Compound & Case & Functional & Remark & Desorption rate constant at 200 °C, log10(k/s⁻¹) & Desorption rate constant at 300 °C, log10(k/s⁻¹) & Desorption rate constant at 400 °C, log10(k/s⁻¹) \\
\hline
AlF adsorbed on Ir(111) & - & detailed balance with unit sticking on optB88-vdW//rev-vdW-DF2 & the same calculation in rev-vdW-DF2 missed its lab check on binding energies & -18.8 & -12.8 & -8.6 \\
C₂H₂ adsorbate on the Ni/Si-terminated NiSi(111) facet & - & detailed balance with unit sticking on RPBE//rev-vdW-DF2 & the same calculation in rev-vdW-DF2 missed its lab check on binding energies & -5.7 & -1.7 & 1.1 \\
WOF4 adsorbed on W(110) & - & detailed balance with unit sticking on optB88-vdW//rev-vdW-DF2 & the same calculation in rev-vdW-DF2 missed its lab check on binding energies & -12.8 & -7.6 & -3.9 \\
adsorbed SiH₂(CH₃)₂ on Ni(111) & - & detailed balance with unit sticking on r2SCAN+rVV10//rev-vdW-DF2 & the same calculation in rev-vdW-DF2 missed its lab check on binding energies; some starts fell apart, so it may be short-lived & 11.4 & 11.9 & 12.3 \\
CH₂CCH₂(ads) on RuAl(100) with Al termination & - & detailed balance with unit sticking on optB88-vdW//rev-vdW-DF2 & the same calculation in rev-vdW-DF2 missed its lab check on binding energies & -1.4 & 1.9 & 4.1 \\
SiH3OCH3 adsorbed on Si-terminated TaSi2(10-12) & - & detailed balance with unit sticking on r2SCAN+rVV10//rev-vdW-DF2 & the same calculation in rev-vdW-DF2 missed its lab check on binding energies & 4.0 & 6.3 & 7.9 \\
SiH4 adsorbed on Ru(10-11) & - & detailed balance with unit sticking on rev-vdW-DF2 & this method missed its lab check on binding energies; some starts fell apart, so it may be short-lived & -9.1 & -5.0 & -2.2 \\
AlBrCl₂(ads) on Al₃Ti(110) with Al termination & - & detailed balance with unit sticking on RPBE//rev-vdW-DF2 & the same calculation in rev-vdW-DF2 missed its lab check on binding energies & 4.7 & 6.8 & 8.2 \\
TiI₃ adsorbate on the N/Ti-terminated TiN(100) facet & - & detailed balance with unit sticking on optB88-vdW//rev-vdW-DF2 & the same calculation in rev-vdW-DF2 missed its lab check on binding energies & -19.7 & -13.1 & -8.6 \\
Al(iPr-amd)I2* on the mixed Al/Co termination of CoAl(110) & iPr-amd: N,N'-diisopropylacetamidinate & detailed balance with unit sticking on optB88-vdW//rev-vdW-DF2 & the same calculation in rev-vdW-DF2 missed its lab check on binding energies; an adsorbate has partly split & -17.4 & -11.1 & -6.7 \\
Rh(EtCp)(cod) adsorbed on Rh(111) & cod: 1,5-cyclooctadiene & detailed balance with unit sticking on r2SCAN+rVV10//rev-vdW-DF2 & the same calculation in rev-vdW-DF2 missed its lab check on binding energies; the slab's lower magnetic state isn't used & -3.0 & 0.5 & 3.0 \\
NiCp(NO) adsorbed on Si-terminated NiSi2(111) & - & detailed balance with unit sticking on rev-vdW-DF2 & this method missed its lab check on binding energies & 1.3 & 4.1 & 6.0 \\
Cu(P(CH3)3)(acac) adsorbed on Cu(111) & acac: acetylacetonate & detailed balance with unit sticking on optB88-vdW//rev-vdW-DF2 & the same calculation in rev-vdW-DF2 missed its lab check on binding energies & -2.7 & 0.9 & 3.4 \\
SiCl3N(CH3)2 adsorbed on Si-terminated ZrSi2(021) (axes c < a < b) & - & detailed balance with unit sticking on r2SCAN+rVV10//rev-vdW-DF2 & the same calculation in rev-vdW-DF2 missed its lab check on binding energies & 10.8 & 11.9 & 12.6 \\
N2 adsorbed on Si-terminated TiSi(210) (axes b < c < a) & - & detailed balance with unit sticking on optB88-vdW//rev-vdW-DF2 & the same calculation in rev-vdW-DF2 missed its lab check on binding energies & 8.1 & 9.2 & 10.0 \\
C2H6 adsorbed on Si-terminated tetragonal WSi2(112) & - & detailed balance with unit sticking on optB88-vdW//rev-vdW-DF2 & the same calculation in rev-vdW-DF2 missed its lab check on binding energies & 11.2 & 11.6 & 11.8 \\
adsorbed NO on Mo(321) & - & detailed balance with unit sticking on optB88-vdW//rev-vdW-DF2 & the same calculation in rev-vdW-DF2 missed its lab check on binding energies; some starts fell apart, so it may be short-lived & -20.7 & -14.1 & -9.6 \\
SiF₃N(CH₃)₂ adsorbate on (021)-oriented C49 TiSi₂ terminated by its Si plane (lattice constants a < c < b) & - & detailed balance with unit sticking on optB88-vdW//rev-vdW-DF2 & the same calculation in rev-vdW-DF2 missed its lab check on binding energies & 11.1 & 12.0 & 12.7 \\
SiClI3 adsorbed on Si-terminated Mo5Si3(110) & - & detailed balance with unit sticking on optB88-vdW//rev-vdW-DF2 & the same calculation in rev-vdW-DF2 missed its lab check on binding energies; some starts fell apart, so it may be short-lived & -7.9 & -3.5 & -0.4 \\
cyclic surface species cyclo[CH₂CH₂CH₂CHCH] on the mixed aluminum/nickel-terminated NiAl(110) face & - & detailed balance with unit sticking on rev-vdW-DF2 & this method missed its lab check on binding energies & 11.1 & 11.9 & 12.4 \\
cyclic surface species cyclo[CH(SiCl₃)CHCHCHCH] on the mixed cobalt/silicon-terminated CoSi₂(110) face & - & detailed balance with unit sticking on rev-vdW-DF2 & this method missed its lab check on binding energies & 3.6 & 6.3 & 8.3 \\
MoOI₄/MoSi₂(101̄1) (hexagonal phase, Si termination) & - & detailed balance with unit sticking on rev-vdW-DF2 & this method missed its lab check on binding energies & -22.8 & -15.6 & -10.5 \\
CH₃NC(CH₃)NCH₂ adsorption on Ru/Si-terminated CsCl-type RuSi(110) & - & detailed balance with unit sticking on r2SCAN+rVV10//rev-vdW-DF2 & the same calculation in rev-vdW-DF2 missed its lab check on binding energies & -5.9 & -1.5 & 1.6 \\
SiH₃N(CH₃)₂ adsorbate on the Co/Si-terminated CoSi(100) facet & - & detailed balance with unit sticking on optB88-vdW//rev-vdW-DF2 & the same calculation in rev-vdW-DF2 missed its lab check on binding energies; some starts fell apart, so it may be short-lived & -1.9 & 1.6 & 4.0 \\
SiCl₃OC(CH₃)(CHC(CH₃)(O)) adsorbed on the Si termination of PtSi(011) (unit cell with b < a < c) & - & detailed balance with unit sticking on RPBE//rev-vdW-DF2 & the same calculation in rev-vdW-DF2 missed its lab check on binding energies; a lower, chelated state may have been missed & 8.0 & 9.9 & 11.2 \\
Cl atom adsorbed on the Co(0001) surface & - & detailed balance with unit sticking on rev-vdW-DF2 & this method missed its lab check on binding energies & -25.5 & -18.5 & -13.7 \\
SiH3I adsorbed on Si-terminated HfSi(210) (axes b < c < a) & - & detailed balance with unit sticking on RPBE//rev-vdW-DF2 & the same calculation in rev-vdW-DF2 missed its lab check on binding energies; some starts fell apart, so it may be short-lived & 6.8 & 8.5 & 9.6 \\
I2 adsorbed at the Si-terminated (011) face of MnP-structured RhSi, with axes b < a < c & - & detailed balance with unit sticking on r2SCAN+rVV10//rev-vdW-DF2 & the same calculation in rev-vdW-DF2 missed its lab check on binding energies; some starts fell apart, so it may be short-lived & 2.8 & 4.9 & 6.4 \\
I_ad on the Si/Ti-terminated (0001) facet of Ti₅Si₃ & - & detailed balance with unit sticking on RPBE//rev-vdW-DF2 & the same calculation in rev-vdW-DF2 missed its lab check on binding energies; its magnetic state may differ from rev-vdW-DF2's; the program warned about an electronic state & -21.6 & -15.3 & -11.0 \\
AlHBr₂ adsorbate on the Al/Sc-terminated Al₃Sc(111) facet & - & detailed balance with unit sticking on rev-vdW-DF2 & this method missed its lab check on binding energies; some starts fell apart, so it may be short-lived & -3.3 & 0.1 & 2.5 \\
RhCp(CO)2 adsorbed on Al/Rh-terminated RhAl(110) & - & detailed balance with unit sticking on rev-vdW-DF2 & this method missed its lab check on binding energies & -9.0 & -4.2 & -0.9 \\
cyclo[CH(SiI₃)CHCHCHCH] on Si-terminated IrSi(011) (axes b < a < c) & - & detailed balance with unit sticking on r2SCAN+rVV10//rev-vdW-DF2 & the same calculation in rev-vdW-DF2 missed its lab check on binding energies & -4.1 & 0.1 & 3.1 \\